Computed values

Formula  Symmetry  Method  Average volume per atom [Å³/atom]
Cu2ScYGe2  No. 164  DFT (r2SCAN)  17.7